Simulation summary

Formula; Space group; Functional; Result
BaLaFeTaO6; I-4; PBEsol+DMFT; "maximum dynamically screened moment of a d shell in the paramagnetic state 3.825 μ_B; largest unscreened (instantaneous) d-shell local moment 3.852 μ_B"
SnSi5C6; P-4m2; HLE17; me* 0.33 m_e
AuSnSb; P3m1; DFT-PBEsol; formation energy -0.12 eV/atom
ScSbSe3; P21/m; HSE06+D3; "a-axis length 6.988 Å; b 3.880 Å; c-axis length 9.801 Å; theoretical density 5.044 g/cc; nearest-neighbor distance averaged over all atoms 2.667 Å; β (conventional cell) 89.78 degrees"